1. rhombohedral Na6Ca3P4S16 (R3m): hybrid DFT (HSE06) calculated electronic band gap 3.5 eV
2. orthorhombic Tl2(HF2)F (Immm): hybrid DFT (HSE06) calculated electronic band gap 4.0 eV
3. trigonal KCaCrCl6 (P-31c): hybrid DFT (HSE06) calculated electronic band gap 4.3 eV
4. rhombohedral RaAsH (R3m): r²SCAN+rVV10 calculated electronic band gap 1.1 eV
5. orthorhombic Tl2PbPuF8 (Pmmm): hybrid DFT (HSE06) calculated electronic band gap 2.7 eV
6. orthorhombic Ag2O (silver(I) oxide) (Cmcm): hybrid DFT (HSE06) calculated electronic band gap 0.9 eV [experiment: Ag2O (Pn-3m): band gap 1.4 eV (direct, approximate)]
7. rhombohedral Tl3(B12H12)Cl (R-3m): hybrid DFT (HSE06) calculated electronic band gap 5.0 eV
8. orthorhombic CsYHgSe3 (Cmcm): hybrid DFT (HSE06) calculated electronic band gap 2.4 eV [experiment: optical gap 2.54 eV (orthorhombic, single crystal, (001) face)]
9. AcRhPuO6 (P312): hybrid DFT (HSE06) calculated electronic band gap 1.8 eV
10. Cs2HfCl5F (I4mm): hybrid DFT (HSE06) calculated electronic band gap 5.5 eV
11. monoclinic Ge(SO3)2 (P21/c): DFT (r2SCAN) calculated electronic band gap 4.0 eV
12. Sr2SnSi2 (Cmmm): hybrid DFT (HSE06) calculated electronic band gap 0.0 eV